According to PBE, the (0001) surface plane of EuCd2As2 (space group P-3m1) (21.8 Å thick film) (remark: doubtful) has a density of states within about 0.2 eV of the Fermi energy of 0.334 states/eV per atom and a spin polarization near the Fermi level of 87.74 %.